Calculated properties

* intermetallic Hf2ZnAl3 (01-15) surface (#166): r²SCAN WF 4.09 eV
* Si3TeS2 (P3m1): HSE calculated energy band gap 0.13 eV
* NaCu6O8 (sodium copper oxide) (#225): r²SCAN volume per atom 12.3 Å³/atom
* HgTeI (#12): HSE calculated smallest valence-to-conduction band separation at the same k-point 1.61 eV, calculated Eg (with SOC) 1.25 eV
* GaZr3S3 (gallium zirconium sulfide) (#11): r²SCAN ΔHf -1.44 eV/atom
* Hg2ZnSe3 (Cc): HSE calculated smallest valence-to-conduction band separation at the same k-point 0.58 eV, calculated Eg (with SOC) 0.46 eV
* La2TlN (lanthanum thallium nitride) (#63), neutral N monovacancy (VN): r²SCAN total magnetic moment difference (cell with one vacancy minus perfect cell) 0.00 μB
* In2Ba3O5Cl2 (001) surface (#139): r²SCAN VBM depth below vacuum 5.67 eV
* TaAl8Cd15Ag8O32 (#82): r²SCAN compression modulus 95 GPa
* Ag4ZnGa (Pnma): r²SCAN calculated energy band gap 0.00 eV
* intermetallic TiGa2Al (#123): r²SCAN ΔHf -0.36 eV/atom
* BaSc2Te4 (barium scandium telluride) (#62): HSE calculated energy band gap 1.04 eV
* orthorhombic Sr2Si (Pnma): the study of doping limits (r2SCAN, against HSE06's band edges) E_CBM − E_pin for n-type doping -0.703 eV, p-type dopability limit above the valence band edge -0.02 eV
* CeRh3B (Pm-3m), (310) surface: r2SCAN+rVV10 surface energy σ 2.31 J/m^2
* intermetallic Er6MnBi2 (#189): r2SCAN+rVV10 compression modulus 61 GPa
* Ruddlesden–Popper Ti3Sr4O10, Al-for-Ti substitution (AlTi): r2SCAN, against HSE06's band edges donor ionization energy ΔED from the conduction band edge 2.87 eV, acceptor level above the VBM 0.59 eV, depth of the deepest CTL from the closest band edge 0.59 eV, defect emission peak energy 1.60 eV, classical capture barrier 0.54 eV